TPSS run on AlCo2Si in Fm-3m, (110) in-plane biaxial strain of -0.8% finished: net magnetic moment = 0.29 μB/atom
PBEsol run on InNiVBr6 in P312 (remark: not the ground state) finished: net magnetic moment = 0.44 μB/atom
rev-vdW-DF2 run on L12-ordered PtFe3 finished: net magnetic moment = 2.11 μB/atom; vs measured: saturation moment per atom = 2.2 μB (Cu3Au (L1_2) type, ordered, extrapolated to 0 K, magnetization)
HSE06 run on In4RuFe3Sc4 in Imm2 finished: net magnetic moment = 0.47 μB/atom
HISS run on Ca4Fe in Pm-3m (remark: doubtful: the run may have ended in a false, metastable or unconverged electronic or spin state) finished: net magnetic moment = 0.39 μB/atom
HSE06 run on CsCl-type PdMn, (001) in-plane biaxial strain of -2.4% (remark: not the ground state) finished: net magnetic moment = 2.39 μB/atom
PBEsol run on Co6Ti4ZrLu in I4/mmm finished: net magnetic moment = 0.00 μB/atom
WC run on Ir2FeTa in I-4m2 (remark: not the ground state) finished: net magnetic moment = 0.55 μB/atom
PBEsol run on AlPd6Mo in P4/mmm finished: net magnetic moment = 0.08 μB/atom
r²SCAN run on VMoTe4 in P-6m2, [1-100] axis strained uniaxially by -4.5% finished: net magnetic moment = 0.17 μB/atom
HISS run on D03 Fe3Ga in Fm-3m, at 2 GPa finished: net magnetic moment = 2.23 μB/atom
HISS run on V3GaO6 in R3 finished: net magnetic moment = 0.60 μB/atom
PBEsol run on In2Ni in Fm-3m, using the PdIn2 cell parameters finished: net magnetic moment = 0.00 μB/atom
HSE06+D3(BJ) run on OsHBr6 in C2/m finished: net magnetic moment = 0.00 μB/atom
optB88-vdW+SOC run on FeCaSrBaS6 in F-43m finished: net magnetic moment = 0.30 μB/atom
LDA run on Zn4FeMn in P4/mmm, +1.6% strain along the [100] axis, no transverse cell relaxation finished: net magnetic moment = 0.85 μB/atom
r²SCAN run on MoTiS3Se in Cm, using the TiZrS3Se cell parameters finished: net magnetic moment = 0.33 μB/atom
r2SCAN+rVV10 run on WCo2Cu in I4/mmm, on the lattice of WRh2Cu finished: net magnetic moment = 0.65 μB/atom
HSE06 run on ScSbFe2O6 in R3, using the ScSbNi2O6 cell parameters finished: net magnetic moment = 0.80 μB/atom
LDA run on NiMnTe4 in P2/m finished: net magnetic moment = 0.43 μB/atom
HSEsol run on Au3V in R-3m finished: net magnetic moment = 0.83 μB/atom
MS1 run on AuNi4 in R-3m, P = 4 GPa finished: net magnetic moment = 0.62 μB/atom
r2SCANh run on CuC4N2H4Cl2 in C2/m, P = 6 GPa finished: net magnetic moment = 0.08 μB/atom
LDA+U run on Cs2PuCl6 in P-3m1 finished: net magnetic moment = 0.44 μB/atom
vdW-DF-C09 run on ZnPt2Ni in P4/mmm, using the NiCu2Zn cell parameters finished: net magnetic moment = 0.00 μB/atom
HISS run on Cu2LuO4 in I41/a finished: net magnetic moment = 0.14 μB/atom
HSE12s run on MnZnGe in I4/mmm finished: net magnetic moment = 1.30 μB/atom
HSE06 run on CoFeSi2 in P4/mmm finished: net magnetic moment = 0.34 μB/atom
optB88-vdW run on CoNiS2 in P-4m2 finished: net magnetic moment = 0.00 μB/atom
MGGAC run on PtVSi in Pnma (remark: not the ground state) finished: net magnetic moment = 0.43 μB/atom
r2SCAN+rVV10 run on ReFeNb10 in I4/mmm finished: net magnetic moment = 0.05 μB/atom
LDA run on GaFe3Sb2 in P6/mmm finished: net magnetic moment = 0.00 μB/atom